DFT results

Q: What does r2SCAN give for an In atom (bonded to 5 O; 3.10 Å from the defect) at interstitial H (charge -1; as a hydroxyl; nearest metals Ga at 2.5 Å, In at 2.7 Å, In at 2.8 Å, In at 3.0 Å and In at 3.1 Å) in a-In-Ga-O (cation ratio In:Ga = 2:1) (remark: not checked against measurements; a learned potential made the glass; it may ionize in a larger cell; metals trap two of the electrons, and in HSE06 such forms are almost never as stable as charge +1; includes a lasting rearrangement of the glass; without the cell's charged background, about 0.2 eV higher per unit of positive charge; with the core hole its sign may differ)?
A: The initial-state indium 1s core-electron binding energy minus its mean value in the film without defects is -0.31 eV and the initial-state contribution to the In 1s binding energy shift, referenced to the same atom with no defect present is -0.25 eV.